crystal, symmetry, case, functional, remark, result
Ru, P63/mmc, Ta on Ru's site at the coherent twin boundary on (10-12), RPBE on r²SCAN geometries, not checked against measurements, "E_seg at the tighter in-plane site of the fault, negative for binding 0.108 eV; segregation energy at the lowest-energy site near the fault (negative = bound) -0.502 eV"
SiC, P63mc, "interstitial Li at the double Shockley stacking fault (6,2) on (0001), 4H polytype, Zhdanov numbers counted towards the Si face, charge +1", HSE06 on r²SCAN geometries (VASP), not checked against measurements; uncertain by about 0.01 eV from the potential step across the fault, "ΔE_seg (most stable site in or adjacent to the polar fault vs. the side where the guest is lower in energy, < 0 if bound) 0.009 eV"